First-principles data

At the SOGGA11 level, CrP2 in P6_3/mmc (remark: doubtful: the gap is so narrow that the bands may be inverted) shows a mean electron mass of 0.71 m_e. According to PET-OMat-S (machine-learned potential), Mg3Pd3In in R-3m has an energy of formation of -0.6 eV/atom.